First-principles data

formula & system & method & remark & quadrupole coupling C_Q of ¹⁷O [MHz] \\
\hline
melt-quenched amorphous InGaZnO₄ (quench rate 3 K/ps) & O atom (bonded to 2 In and 2 Zn; 3.62 Å from the defect) at an O vacancy (charge 0; the missing O was bonded to 3 In; nearest metals In at 1.7 Å, In at 2.1 Å, In at 2.4 Å, Ga at 2.9 Å and Ga at 3.5 Å) & HSE06 on r2SCAN geometries & such values missed their lab check; a learned potential made the glass; the sign means little, as η is near 1 & 2.78 \\